Calculated properties

HISS predicts that O interstitial near the interface between Al2O3 and Ga-terminated GaAs(001) (1.0 Å into the amorphous Al2O3 from interface 2, the lower cation-terminated (001) face of GaAs against Al2O3, bonded to 1 Al + 2 Ga at charge +2, bonded to 1 Al + 2 Ga at charge -2) (remark: one site in one model; shallow levels aren't counted; includes a wider rearrangement of the stack; the defect moves or rebonds away from this site; its depth differs with its charge) has a charge state with minimum formation energy at the GaAs VBM of 2 e and a stable charge state for the Fermi level at the GaAs conduction band minimum of -2 e.